N on O's site in amorphous InGaZnO4 of low density (5.53 g/cm³), at an O site originally bonded to Ga at 1.87 Å, In at 2.11 Å, In at 2.24 Å, In at 2.42 Å by DD-PBE0 (remark: a learned potential made the glass; not checked against measurements, and a related check on crystals missed; a single hole may be bound too weakly; one site in one model; includes a lasting rearrangement of the glass) -> (+/0) CTL below the CBM 0.68 eV, (+/0) CTL above the VBM 2.84 eV